Q: What does RPBE//rev-vdW-DF2 give for Mo/N-terminated β-Mo₂N(001) with adsorbed HF (remark: the same calculation in rev-vdW-DF2 missed its lab check on binding energies)?
A: The harmonic free energy of adsorption at 10 Pa and 200 °C is 0.83 eV, the harmonic free energy of adsorption at 10 Pa and 300 °C is 1.04 eV and the harmonic free energy of adsorption at 10 Pa and 400 °C is 1.25 eV.

Q: What does optB88-vdW//rev-vdW-DF2 give for the HCOOH/W(110) adsorption system (remark: the same calculation in rev-vdW-DF2 missed its lab check on binding energies)?
A: The harmonic free energy of adsorption at 10 Pa and 200 °C is -0.47 eV, the harmonic free energy of adsorption at 10 Pa and 300 °C is -0.19 eV and the harmonic free energy of adsorption at 10 Pa and 400 °C is 0.08 eV.